Computed values

formula	space group	theory	remark	highest-frequency Γ mode without LO–TO splitting [cm⁻¹]
Ti3SeS2	Cm	GGA-PBEsol	without LO-TO splitting	375
ScInGa2O6	P-3m1	GGA-PBEsol	without LO-TO splitting	668
CoPtSi2	Pmc21	GGA-PBEsol	without LO-TO splitting	439
Hg4ZnSe5	R3m	Stillinger-Weber (force field)	without LO-TO splitting	309